Calculated properties

GGA-PBEsol run on CaAl₂ (Fd-3m), with the lattice vectors of BaAl₂ (remark: doubtful) finished: density of states within about 0.2 eV of the Fermi level = 0.540 states/eV per atom
r²SCAN run on ZrWS₄ (P-6m2) (remark: doubtful) finished: density of states within about 0.2 eV of the Fermi level = 0.166 states/eV per atom
optB88-vdW run on rocksalt TiC finished: density of states within about 0.2 eV of the Fermi level = 0.148 states/eV per atom
GGA-PBE run on FeCoPtNi₅ (P4/mmm) finished: density of states within about 0.2 eV of the Fermi level = 1.182 states/eV per atom, spin polarisation near the Fermi level = -68.15 %, largest spin moment on one atom = 2.878 μB
GGA-PBE run on TmYAg₂ (Fm-3m) finished: density of states within about 0.2 eV of the Fermi level = 2.360 states/eV per atom, mean Fermi velocity = 1.591 10⁵ m/s, spin polarisation near the Fermi level = -72.73 %, largest spin moment on one atom = 1.327 μB
GGA-PBE run on white tin (Sn), (001) biaxial strain, ε∥ = +3%, ε⊥ = 0 finished: density of states within about 0.2 eV of the Fermi level = 0.546 states/eV per atom, mean Fermi velocity = 11.90 10⁵ m/s, energy relative to the unstrained cell = 16.13 meV/atom, mean in-plane stress, positive in tension = 2.852 GPa
rev-vdW-DF2 run on Ti₂STe₃ (P3m1) (remark: doubtful) finished: density of states within about 0.2 eV of the Fermi level = 0.439 states/eV per atom
r²SCAN run on CsB₂C₆ (Amm2) (remark: doubtful: the k-mesh, or the interpolation on it, may be too coarse) finished: density of states within about 0.2 eV of the Fermi level = 0.223 states/eV per atom